DFT results

Formula  Theory  Remark  Cr-H distance (new bond, first product) [Å]  BO_Mayer(Cr–H) of the new bond in product 1  First product's Hirshfeld charge on chromium [e]
the gas-phase ligand exchange CrO2Cl2 + SiH2Cl2 → CrH(O)2Cl + SiHCl3  ωB97X-D3(BJ)  a species has a lower, rearranged form  1.55  0.83  0.69